Computed values

Compound, Space group, Case, Method, Remark, Result
MgSn2Se2Te, Fmm2, -, r²SCAN, doubtful: it includes the strain energy of another functional's geometry, formation energy -0.60 eV/atom
Ni2In3, P-3m1, -, SCAN, -, density of states within about 0.2 eV of the Fermi level 0.301 states/eV per atom
BaSr2AlO4F, I4/mcm, -, r2SCAN+D3(BJ)-ATM, -, volume 14.7 Å³/atom
BaBi2Al2O7, R32, -, r²SCAN, -, volume 17.7 Å³/atom
NaGaTe2, I4/mcm, -, r²SCAN, -, bulk modulus 24 GPa
Nb5WCo4, P4/mmm, -0.75% strain applied along the [001] axis, SOGGA, -, volume 14.2 Å³/atom
Ba2ZnAsBi, Cmc2_1, -, r²SCAN, doubtful: it includes the strain energy of another functional's geometry, formation energy -0.98 eV/atom
Co2TaSi2, I4/mmm, -, r²SCAN, -, volume 12.5 Å³/atom
BSe, R-3m, at 2 gigapascals, r2SCAN+D4, -, electron effective mass 0.33 m_e
Sc2LiAgSe4, Ima2, -, r²SCAN, -, electron effective mass 0.68 m_e
SrZn2Sb2, P-3m1, +2.4% uniaxial strain along [1-100], r²SCAN, -, "density of states within about 0.2 eV of the Fermi level 0.031 states/eV per atom; energy relative to the unstrained cell 3.513 meV/atom; uniaxial stress, positive in tension 1.838 GPa"
KNaMnH6, P4_2/mmc, -, LDA, -, formation energy -0.10 eV/atom